Computed values

[rev-vdW-DF2] NH2NH adsorbed on Mo(321) with a precoverage of 9.0 CO nm⁻², periodic surface cell of 1.11 square nanometres (remark: the layer rearranges into a higher form than its reference, and a lower one may exist; the layer has a lower arrangement that the search missed; the search may have missed a lower arrangement of the layer): net QTAIM charge on the adsorbate = -0.30 e, work function change upon adsorption, ΔΦ = -0.56 eV, highest harmonic vibrational frequency of the adsorbate = 3315 cm^-1
[rev-vdW-DF2] N2O on Ir(111) with 9.7 preadsorbed O atoms per nm², periodic surface cell of 1.03 square nanometres (remark: the search may have missed a lower arrangement of the layer): net QTAIM charge on the adsorbate = -0.01 e, work function change upon adsorption, ΔΦ = -0.06 eV, highest harmonic vibrational frequency of the adsorbate = 2257 cm^-1
[rev-vdW-DF2] O3 adsorbed on Ru(0001) precovered with 1.3 cod per nm², 1.59 nm² cell, cod: 1,5-cyclooctadiene (remark: includes a transfer of charge that depends on the cell, and is probably overstated; an adsorbed state may be short-lived; only a state on top of the layer, and a chemisorbed one may have been missed; it may split as it lands): net QTAIM charge on the adsorbate = -0.56 e, work function change upon adsorption, ΔΦ = 1.13 eV, highest harmonic vibrational frequency of the adsorbate = 1023 cm^-1
[rev-vdW-DF2] NiCl2 on Al/Ni-terminated NiAl(110) with 5.3 preadsorbed C2H5 per nm², periodic surface cell of 0.94 square nanometres (remark: the layer rearranges into a lower form than its reference): net QTAIM charge on the adsorbate = -1.33 e, work function change upon adsorption, ΔΦ = 0.00 eV, highest harmonic vibrational frequency of the adsorbate = 383 cm^-1
[rev-vdW-DF2] SiH3N(CH3)2 on Co/Si-terminated CoSi(100) with 3.4 preadsorbed CO per nm², periodic surface cell of 1.17 square nanometres (remark: an adsorbed state may be short-lived; it may split as it lands): net QTAIM charge on the adsorbate = -0.06 e, work function change upon adsorption, ΔΦ = -0.64 eV, highest harmonic vibrational frequency of the adsorbate = 3059 cm^-1
[r2SCAN+rVV10] CO2 adsorbed on θ-TaN(0001), with a full layer of NH in the places of the next N, coverage 1.12 per nm², intact (remark: an idealized termination): net atoms-in-molecules (Bader) charge on the adsorbate = -0.02 e, adsorption-induced work function change = 0.01 eV
[rev-vdW-DF2] HCl on Rh(211) with 5.6 preadsorbed Cl atoms per nm², periodic surface cell of 1.07 square nanometres: net QTAIM charge on the adsorbate = 0.07 e, work function change upon adsorption, ΔΦ = -0.13 eV, highest harmonic vibrational frequency of the adsorbate = 2332 cm^-1
[r2SCAN+rVV10] MoOCl4 adsorbate on a bare germanium (100) substrate, p(2×2) buckled-dimer surface, coverage 0.78 × 10¹⁴ cm⁻², molecular state (remark: at best metastable, as a reacted form is lower in r2SCAN+rVV10): net atoms-in-molecules (Bader) charge on the adsorbate = -1.10 e, adsorption-induced vacuum level shift = 0.38 eV
[rev-vdW-DF2] MoBr4 adsorbed on Si-terminated tetragonal MoSi2(112) precovered with 6.5 CH3 per nm², 1.24 nm² cell (remark: the surface itself rearranges; the layer rearranges into a higher form than its reference, and a lower one may exist; an adsorbed state may be short-lived; the layer has a lower arrangement that the search missed; may include a further rebuilding of the surface): net QTAIM charge on the adsorbate = -0.16 e, work function change upon adsorption, ΔΦ = 0.61 eV, highest harmonic vibrational frequency of the adsorbate = 303 cm^-1
[rev-vdW-DF2] Si2Cl6 adsorbed on Si-terminated Mo3Si(110) precovered with 14.8 O per nm², periodic surface cell of 1.35 square nanometres (remark: the surface itself rearranges; the layer rearranges into a lower form than its reference; the layer has a lower arrangement that the search missed): net QTAIM charge on the adsorbate = 0.02 e, work function change upon adsorption, ΔΦ = -0.01 eV, highest harmonic vibrational frequency of the adsorbate = 595 cm^-1
[rev-vdW-DF2] SiClI adsorbed on Ni/Si-terminated NiSi(010) (axes b < a < c): net QTAIM charge on the adsorbate = -0.21 e, adsorbate-induced work function change, one adsorbate per 1.16 nm² = -0.02 eV, highest harmonic vibrational frequency of the adsorbate = 515 cm^-1
[r2SCAN+rVV10] CH4 adsorbed on α-quartz SiO2(10-10) with 7.6 vicinal silanols per nm², coverage 0.76 per nm², intact: net atoms-in-molecules (Bader) charge on the adsorbate = 0.01 e, adsorption-induced vacuum level shift = -0.05 eV
[rev-vdW-DF2] Al-terminated RuAl(100) with 13.0 H per nm² preadsorbed plus a further adsorbed H atom, periodic surface cell of 1.07 square nanometres: net QTAIM charge on the adsorbate = -0.43 e, work function change upon adsorption, ΔΦ = 0.36 eV, highest harmonic vibrational frequency of the adsorbate = 1743 cm^-1
[rev-vdW-DF2] cyclo[C(CH3)(SiI)CHCHCHCH] adsorbed on Sc/Si-terminated ScSi(010) (axes c < a < b) (remark: some starts fell apart, so it may be short-lived): net QTAIM charge on the adsorbate = -1.71 e, adsorbate-induced work function change, one adsorbate per 1.16 nm² = 0.72 eV, highest harmonic vibrational frequency of the adsorbate = 3091 cm^-1
[rev-vdW-DF2] Hf(N(CH3)2)2CpN adsorbed on Hf/N-terminated HfN(100): net QTAIM charge on the adsorbate = -1.33 e, adsorbate-induced work function change, one adsorbate per 1.54 nm² = 0.38 eV, highest harmonic vibrational frequency of the adsorbate = 3169 cm^-1